DFT results

Ta0.722Nb0.278Ge2 [P6_222, no. 180], disordered solid solution by DFT (r2SCAN) => mean nearest neighbour distances (Ta–Ge) 2.79 Å, mean nearest neighbour distances (Nb–Ge) 2.79 Å
Ga0.875Cu0.125N [P6_3mc, no. 186], disordered solid solution by DFT (r2SCAN) => mean nearest neighbour distances (Ga–N) 1.94 Å, mean nearest neighbour distances (Cu–N) 1.96 Å
Ni0.75Zn0.25CO3 [R-3c, no. 167], disordered solid solution by r²SCAN+U => mean nearest neighbour distances (Ni–O) 2.08 Å, mean nearest neighbour distances (Zn–O) 2.10 Å
W0.25Nb0.75 [Im-3m, no. 229], disordered solid solution by DFT (r2SCAN) => mean nearest neighbour distances (W–W) 2.77 Å, mean nearest neighbour distances (W–Nb) 2.81 Å, mean nearest neighbour distances (Nb–Nb) 2.84 Å
Mn0.5Co0.5Sn2 [I4/mcm, no. 140], disordered solid solution by DFT (r2SCAN) => mean nearest neighbour distances (Mn–Mn) 2.77 Å, mean nearest neighbour distances (Mn–Co) 2.67 Å, mean nearest neighbour distances (Mn–Sn) 2.85 Å, mean nearest neighbour distances (Co–Co) 2.82 Å, mean nearest neighbour distances (Co–Sn) 2.78 Å
CdSeS (S fraction 0.371) [F-43m, no. 216], disordered solid solution by r²SCAN+rVV10 => mean nearest neighbour distances (Cd–Se) 2.64 Å, mean nearest neighbour distances (Cd–S) 2.54 Å
In2Si1.5Ge0.5O7 [C2/m], random alloy by DFT (r2SCAN) => mean nearest neighbour distances (Si–O) 1.63 Å, mean nearest neighbour distances (Ge–O) 1.74 Å
Ru0.233Fe0.767Si [Pm-3m, no. 221], disordered solid solution by DFT (r2SCAN) => mean nearest neighbour distances (Ru–Si) 2.46 Å, mean nearest neighbour distances (Fe–Si) 2.39 Å
Hf0.75Nb0.25O2 [P2_1/c, no. 14], disordered solid solution by DFT (r2SCAN) => mean nearest neighbour distances (Hf–O) 2.14 Å, mean nearest neighbour distances (Nb–O) 2.13 Å
Ru0.5Ti0.5O2 [P4_2/mnm, no. 136], disordered solid solution by DFT (r2SCAN) => mean nearest neighbour distances (Ru–O) 1.98 Å, mean nearest neighbour distances (Ti–O) 1.96 Å
Cr0.75Mo0.25 [Im-3m], random alloy by DFT (r2SCAN) => mean nearest neighbour distances (Cr–Cr) 2.60 Å, mean nearest neighbour distances (Cr–Mo) 2.61 Å, mean nearest neighbour distances (Mo–Mo) 2.63 Å
Ta2V0.917Mg0.083O6 [P4_2/mnm, no. 136], disordered solid solution by r²SCAN+U => mean nearest neighbour distances (V–O) 2.12 Å, mean nearest neighbour distances (Mg–O) 2.10 Å